First-principles data

Within r²SCAN shifted to the HSE06 gap, IrRaF6 (space group #166) is found to have a refractive index in the long-wavelength limit of 1.66, an optical permittivity ε_opt of 2.75, a n at 589 nm of 1.75, a long-wavelength birefringence of 0.057, an optical birefringence at 589 nm of 0.063 and a photon energy hν at the 1 per micron onset of direct absorption of 2.23 eV.

Bi2MnSe4 (space group Fd-3m) was studied in r²SCAN+rVV10 shifted to the HSE06 gap, where its refractive index in the long-wavelength limit equals 3.33, its optical permittivity ε_opt equals 11.1, its n at 589 nm equals 4.12, its photon energy hν at the 1 per micron onset of direct absorption equals 2.25 eV, its calculated optical absorption onset relative to E_g equals 0.47 eV and its photon energy hν at the 10 per micron onset of direct absorption equals 2.43 eV.

NpMnNa2Se4 (space group #10) was studied in r²SCAN shifted to the HSE06 gap, where its refractive index in the long-wavelength limit equals 2.50, its optical permittivity ε_opt equals 6.26, its n at 589 nm equals 2.66, its long-wavelength birefringence equals 0.303, its optical birefringence at 589 nm equals 0.310 and its photon energy hν at the 1 per micron onset of direct absorption equals 1.74 eV.

Na5TcO4F2 (space group Amm2) was studied in r²SCAN shifted to the HSE06 gap, where its refractive index in the long-wavelength limit equals 1.65, its optical permittivity ε_opt equals 2.73, its n at 589 nm equals 1.70, its long-wavelength birefringence equals 0.056, its optical birefringence at 589 nm equals 0.081 and its V-number equals 15.

Within r²SCAN+rVV10 shifted to the HSE06 gap, C14H11O4Rb (space group #15) is found to have a refractive index in the long-wavelength limit of 1.75, an optical permittivity ε_opt of 3.07, a n at 589 nm of 1.80, a long-wavelength birefringence of 0.335, an optical birefringence at 589 nm of 0.376 and a V-number of 23.

Within r²SCAN+U shifted to the HSE06 gap, V2CoBaO8 (space group #147) is found to have a refractive index in the long-wavelength limit of 2.26, an optical permittivity ε_opt of 5.09, a n at 589 nm of 2.42, a long-wavelength birefringence of 0.035, an optical birefringence at 589 nm of 0.061 and a V-number of 7.6.

Within r²SCAN shifted to the HSE06 gap, PuLi2NaCl6 (space group #146) is found to have a refractive index in the long-wavelength limit of 1.65, an optical permittivity ε_opt of 2.73, a n at 589 nm of 1.67, a long-wavelength birefringence of 0.014, an optical birefringence at 589 nm of 0.015 and a V-number of 54.

AgV2O6 (space group C2/c) was studied in r²SCAN shifted to the HSE06 gap, where its refractive index in the long-wavelength limit equals 2.31, its optical permittivity ε_opt equals 5.34, its n at 589 nm equals 2.26, its long-wavelength birefringence equals 0.289, its optical birefringence at 589 nm equals 0.384 and its photon energy hν at the 1 per micron onset of direct absorption equals 1.87 eV.

RhBa2H5 (space group #107) was studied in r²SCAN shifted to the HSE06 gap, where its refractive index in the long-wavelength limit equals 2.79, its optical permittivity ε_opt equals 7.78, its n at 589 nm equals 1.97, its long-wavelength birefringence equals 0.346, its optical birefringence at 589 nm equals 0.412 and its photon energy hν at the 1 per micron onset of direct absorption equals 0.93 eV.

CuUSn2S5 (space group Cmc21) was studied in r²SCAN+rVV10 shifted to the HSE06 gap, where its refractive index in the long-wavelength limit equals 3.14, its optical permittivity ε_opt equals 9.85, its n at 589 nm equals 3.52, its long-wavelength birefringence equals 0.301, its optical birefringence at 589 nm equals 0.303 and its photon energy hν at the 1 per micron onset of direct absorption equals 1.04 eV.

Within r²SCAN+U shifted to the HSE06 gap, Fe2Ag5F12 (space group #12) is found to have a refractive index in the long-wavelength limit of 1.92, an optical permittivity ε_opt of 3.68, a long-wavelength birefringence of 0.333, an optical birefringence at 589 nm of 1.834, a photon energy hν at the 1 per micron onset of direct absorption of 1.99 eV and a calculated optical absorption onset relative to E_g of 0.05 eV.

Within r²SCAN+rVV10 shifted to the HSE06 gap, C22H30N2O12 (space group P-1) is found to have a refractive index in the long-wavelength limit of 1.71, an optical permittivity ε_opt of 2.93, a n at 589 nm of 1.75, a long-wavelength birefringence of 0.316, an optical birefringence at 589 nm of 0.368 and a V-number of 22.